Calculated properties

Task: estimate the RPBE//r²SCAN+rVV10 result for the reaction HF(g) → HF(surface, split or whole) on GaN(0001) with 75% of the surface Ga atoms terminated by OH and 25% by H2O, after adsorption of 5.7 HF/nm² (surface area of 1.05 nm² per cell) (remark: not checked against measurements; a rebuilt layer, which a real surface needn't reach; the polar slab has an unscreened field; the starting surface has a lower form).
Answer: average reaction energy from zero to this coverage -0.58 eV and mean differential reaction energy over the coverage step from 3.8 per nm² to this coverage -0.45 eV

Q: What does rev-vdW-DF2//r²SCAN+rVV10 give for the reaction HCl(g) → HCl(surface, split or whole) on initially bare Si0.5Ge0.5(100), with buckled dimers (p(2×2)), after adsorbing 6.5 HCl per nm² (surface area of 1.23 nm² per cell) (remark: r2SCAN+rVV10 missed its lab check on metals; a rebuilt layer, which a real surface needn't reach; one random arrangement of the alloy)?
A: The average reaction energy from zero to this coverage is -1.54 eV and the mean differential reaction energy over the coverage step from 4.9 per nm² to this coverage is -0.89 eV.

Q: What does r²SCAN+rVV10 give for the reaction HF(g) → HF(surface, split or whole) on AlN(0001) with 75% of the surface Al atoms terminated by NH2 and 25% by NH3, after adsorption of 8.0 HF/nm² (surface area of 1.00 nm² per cell) (remark: not checked against measurements; the polar slab has an unscreened field)?
A: The average reaction energy from zero to this coverage is -1.82 eV and the mean differential reaction energy over the coverage step from 6.0 per nm² to this coverage is -1.80 eV.

Task: estimate the rev-vdW-DF2//r²SCAN+rVV10 result for the reaction OH(surface) + 1/2 Br2(g) → Br(surface) + 1/2 O2(g) + 1/2 H2(g) on hydroxylated α-Al2O3(0001) with 15.3 × 10¹⁴ bridging OH cm⁻², after replacing 0.7 × 10¹⁴ OH cm⁻² by Br (surface area of 1.37 nm² per cell) (remark: not checked against measurements).
Answer: average reaction energy from zero to this coverage 2.28 eV

Task: estimate the rev-vdW-DF2//r²SCAN+rVV10 result for the reaction OH(surface) + HBr(g) → Br(surface) + H2O(g) on bromine-modified amorphous HfO2 in which 6.7 out of 6.7 OH per nm² have been substituted by Br (surface area of 1.20 nm² per cell) (remark: not checked against measurements; a rebuilt layer, which a real surface needn't reach; one patch of a glass that a learned potential made).
Answer: average reaction energy from zero to this coverage -0.08 eV and mean differential reaction energy over the coverage step from 5.0 per nm² to this coverage 0.37 eV

Task: estimate the rev-vdW-DF2//r²SCAN+rVV10 result for the reaction N(surface) + 3/2 F2(g) → 3 F(surface) + 1/2 N2(g) on originally adsorbate-free β-Si3N4(10-10) with 0.8 × 10¹⁴ N atoms/cm² each replaced by 3 F (surface area of 1.32 nm² per cell) (remark: not checked against measurements; a rebuilt layer, which a real surface needn't reach).
Answer: average reaction energy from zero to this coverage -15.86 eV

Task: estimate the r²SCAN+rVV10 result for the reaction OH(surface) + HF(g) → F(surface) + H2O(g) on wurtzite ZnO(0001), hydroxylated at 5.6 bridging OH per nm², with F substituted for 5.5 OH per nm² (surface area of 1.08 nm² per cell) (remark: not checked against measurements; the polar slab has an unscreened field).
Answer: average reaction energy from zero to this coverage -0.37 eV and mean differential reaction energy over the coverage step from 3.7 per nm² to this coverage -0.24 eV

Task: estimate the r²SCAN+rVV10 result for the reaction OH(surface) + HF(g) → F(surface) + H2O(g) on α-quartz SiO2(0001) with 9.7 geminal silanols per nm², after replacing 3.5 OH per nm² by F (1.44 nm² cell) (remark: not checked against measurements).
Answer: average reaction energy from zero to this coverage -0.19 eV and mean differential reaction energy over the coverage step from 0.7 per nm² to this coverage -0.21 eV

Q: What does rev-vdW-DF2//r²SCAN+rVV10 give for the reaction H(g) → H(surface) on Cu(110) slab, initially bare, with H surface coverage of 8.4 atoms per square nanometre (surface area of 0.72 nm² per cell) (remark: r2SCAN+rVV10 missed its lab check)?
A: The average reaction energy from zero to this coverage is -2.59 eV.

Task: estimate the rev-vdW-DF2//r²SCAN+rVV10 result for the reaction 1/2 H2(g) → H(surface) on Ni(111) slab, initially bare, with H surface coverage of 14.4 atoms per square nanometre (surface area of 0.62 nm² per cell) (remark: r2SCAN+rVV10 missed its lab check; its electronic state is in doubt).
Answer: average reaction energy from zero to this coverage -0.52 eV and mean differential reaction energy over the coverage step from 9.6 per nm² to this coverage -0.43 eV

Task: estimate the RPBE//r²SCAN+rVV10 result for the reaction HF(g) → HF(surface, split or whole) on initially bare amorphous InGaZnO4, after adsorbing 12.0 HF per nm² (1.16 nm² cell) (remark: not checked against measurements; a rebuilt layer, which a real surface needn't reach; one patch of a glass that a learned potential made).
Answer: average reaction energy from zero to this coverage -0.84 eV and mean differential reaction energy over the coverage step from 7.7 per nm² to this coverage -0.62 eV

Q: What does rev-vdW-DF2//r²SCAN+rVV10 give for the reaction O(g) → O(surface) on initially bare Al(100), after adsorbing 3.1 O per nm² (1.27 nm² cell) (remark: r2SCAN+rVV10 missed its lab check; a rebuilt layer, which a real surface needn't reach)?
A: The average reaction energy from zero to this coverage is -7.67 eV.

Task: estimate the r²SCAN+rVV10 result for the reaction HCl(g) → Cl(surface) + 1/2 H2(g) on RuAl (110) surface, bare before adsorption, with 12.0 × 10¹⁴ Cl atoms/cm² adsorbed (surface area of 1.00 nm² per cell) (remark: this method missed its lab check; a rebuilt layer, which a real surface needn't reach; r2SCAN+rVV10's magnetism here may be an artefact).
Answer: average reaction energy from zero to this coverage -1.18 eV

Q: What does RPA@PBEsol//r²SCAN+rVV10 give for the reaction HF(g) → HF(surface, split or whole) on GaAs(110) slab with 6.7 HF per nm² adsorbed on its originally bare surface (surface area of 1.35 nm² per cell) (remark: r2SCAN+rVV10 missed its lab check on metals)?
A: The average reaction energy from zero to this coverage is -0.74 eV.

Q: What does rev-vdW-DF2//r²SCAN+rVV10 give for the reaction HCl(g) → HCl(surface, split or whole) on TiO2(110) (rutile, initially clean) + 5.2 HCl(ads) per nm² (surface area of 1.15 nm² per cell) (remark: not checked against measurements; a rebuilt layer, which a real surface needn't reach; sensitive to the slab's thickness)?
A: The average reaction energy from zero to this coverage is -1.03 eV and the mean differential reaction energy over the coverage step from 3.5 per nm² to this coverage is -0.79 eV.

Task: estimate the rev-vdW-DF2//r²SCAN+rVV10 result for the reaction HF(g) → F(surface) + 1/2 H2(g) on Ru(0001) slab, initially bare, with F surface coverage of 11.9 atoms per square nanometre (surface area of 0.76 nm² per cell) (remark: r2SCAN+rVV10 missed its lab check).
Answer: average reaction energy from zero to this coverage -0.21 eV

Task: estimate the rev-vdW-DF2//r²SCAN+rVV10 result for the reaction H(surface) + 1/2 I2(g) → I(surface) + 1/2 H2(g) on mixed H/I-terminated Ge(111), made from the one-H-per-top-Ge-atom surface by replacing 0.8 H per nm² with I (surface area of 1.25 nm² per cell) (remark: r2SCAN+rVV10 missed its lab check on metals).
Answer: average reaction energy from zero to this coverage -1.10 eV

Q: What does RPBE//r²SCAN+rVV10 give for the reaction HF(g) → HF(surface, split or whole) on hydroxylated monoclinic ZrO2(-111), with 4.5 bridging OH per nm², after adsorbing 4.5 HF per nm² (1.33 nm² cell) (remark: not checked against measurements; a rebuilt layer, which a real surface needn't reach)?
A: The average reaction energy from zero to this coverage is -1.22 eV and the mean differential reaction energy over the coverage step from 3.0 per nm² to this coverage is -1.17 eV.

Q: What does r²SCAN+rVV10 give for the reaction 1/2 O2(g) → O(surface) on Pt(111) slab, initially bare, with O surface coverage of 30.0 atoms per square nanometre (surface area of 0.80 nm² per cell) (remark: this method missed its lab check; a rebuilt layer, which a real surface needn't reach; r2SCAN+rVV10's magnetism here may be an artefact)?
A: The average reaction energy from zero to this coverage is -0.89 eV and the mean differential reaction energy over the coverage step from 22.5 per nm² to this coverage is -0.99 eV.

Q: What does r²SCAN+rVV10 give for the reaction H(g) → H(surface) on initially bare InP(110), after adsorbing 10.9 H per nm² (1.47 nm² cell) (remark: this method missed its lab check on metals; a rebuilt layer, which a real surface needn't reach)?
A: The average reaction energy from zero to this coverage is -2.42 eV.

Q: What does rev-vdW-DF2//r²SCAN+rVV10 give for the reaction H(surface) + 1/2 Cl2(g) → Cl(surface) + 1/2 H2(g) on Si(110), with one H on each top Si atom, after replacing 4.8 H per nm² by Cl (1.25 nm² cell) (remark: r2SCAN+rVV10 missed its lab check on metals)?
A: The average reaction energy from zero to this coverage is -1.66 eV.

Task: estimate the r²SCAN+rVV10 result for the reaction H2O(g) → O(surface) + H2(g) on TiN (100) surface, bare before adsorption, with 1.4 × 10¹⁴ O atoms/cm² adsorbed (surface area of 0.71 nm² per cell) (remark: not checked against measurements; a rebuilt layer, which a real surface needn't reach).
Answer: average reaction energy from zero to this coverage -0.78 eV

Q: What does RPBE//r²SCAN+rVV10 give for the reaction HCl(g) → Cl(surface) + 1/2 H2(g) on rearranged form of bare C54-TiSi2(001), after adsorbing 3.8 Cl per nm² (1.57 nm² cell) (remark: not checked against measurements; a rebuilt layer, which a real surface needn't reach)?
A: The average reaction energy from zero to this coverage is -1.42 eV.

Task: estimate the RPBE//r²SCAN+rVV10 result for the reaction 1/2 H2(g) → H(surface) on MoS2 monolayer with an H adatom density of 5.7 nm⁻² (surface area of 1.40 nm² per cell) (remark: not checked against measurements; this coverage is unstable against its neighbours, or a lower structure was missed).
Answer: average reaction energy from zero to this coverage 1.49 eV and mean differential reaction energy over the coverage step from 2.9 per nm² to this coverage 1.34 eV